Formula, Space group, System, Method, Theoretical band gap [eV]
TaBS, R-3m, -, HSEsol, 0.00
magnesium cadmium sulfide (Mg2Cd5S7), R3m, -, HISS, 2.96
GaAl3N3P, Cm, +3% biaxial (010) strain at constant perpendicular cell length, HSE06 hybrid DFT, 0.00
Ga4AlN2P3, R3m, -, DFT (PBEsol), 0.00